First-principles data

ordered Zn₁.₅Cd₀.₅GaNO₂ in P1, No. 1, +1.5% [100] uniaxial strain by r2SCAN => longest N–neighbour distance in the first coordination sphere 2.180 Å, average transverse strain -0.420 %
ordered In₀.₈Ga₀.₂As₀.₆Sb₀.₄ in Imm2, No. 44, (010) in-plane biaxial strain of +2.25% by PET-OMat-S (machine-learned potential) => ΔE vs. the undeformed cell 7.047 meV/atom, mean biaxial stress (tension positive) 1.892 GPa
4H-germanium carbide, -3% [0001] uniaxial strain by evGW@r²SCAN => theoretical E_g (direct) 4.092 eV
BaBi₂HfO₆ in R3, No. 146 by AM05 => volume 16 A^3/atom
NpRh₂Si₂ in I4/mmm, No. 139 by r2SCAN => magnetic moment per atom 0.9 μB per atom
Rb2LiInH6 in Fm-3m by HSE06 (remark: without LO-TO splitting) => highest phonon wavenumber at q = 0 (without LO–TO splitting) 1353 cm^-1
RuCoAg₂Al₆ in P3m1, No. 156, (101̄0) in-plane biaxial strain of -3.6% by SevenNet-l3i5 (machine-learned potential) => ΔE vs. the undeformed cell 28.75 meV/atom, mean biaxial stress (tension positive) -8.079 GPa
UCo2Si2 in Fmmm, +1% biaxial strain in the (001) plane by PBEsol => a-axis length 5.473 Å, b-axis length 5.477 Å, unit-cell edge length c 9.358 Å, volumetric mass density 9.757 g cm⁻³, average nearest-neighbor distance ⟨d_NN⟩ 2.403 Å, d_min(Si–first shell) 2.258 Å